First-principles data

Q: What does r²SCAN+rVV10 give for the reaction O-H* + InCp → O-In* + CpH (InCp = (cyclopentadienyl)indium) on amorphous HfO₂ film surface with an areal OH density of 6.7/nm² (slab cell with a surface area of 1.19 nm²) (remark: not checked against measurements; one patch of a glass that a learned potential made)?
A: The reaction energy from the separated reactants to the adsorbed products is -0.66 eV, the reaction energy from the separated reactants to the separated products is -0.19 eV and the E_des of the gaseous product is 0.48 eV.

Task: estimate the optB88-vdW//r²SCAN+rVV10 result for the reaction MoO2Cl2 → MoO2Cl* + Cl* at a full inhibitor layer of butanethiol (bound by BuSH → C4H9S* + ½ H2; 5.7 per nm²) on Ru(0001), with a quarter layer of O in hcp hollows (2×2) (1.76 nm² cell) (remark: not checked against measurements; the inhibitors move aside, over an unknown barrier).
Answer: reaction energy from the separated reactants to the adsorbed products 0.97 eV